Within PET-MAD-S 1.6 (machine-learned potential), Ag2RaSiS4 in I-42m, no. 121 is found to have an elastic constant C44 of 11.57 GPa, a ν (Hill average) of 0.374, a longitudinal wave velocity of the polycrystalline aggregate of 3.605 km/s, a transverse acoustic velocity v_T in polycrystalline form of 1.619 km/s and a Debye temperature from elastic constants of 187.9 K.